DFT results

Within DFT-HSE06, threefold vacancy beside La in polar HfO2 at Δμ(O) = −4 eV is found to have a defect relaxation energy for the first captured electron of 1.15 eV, a photoionization energy of the first trapped electron of 3.27 eV and an E_bind of 1.70 eV.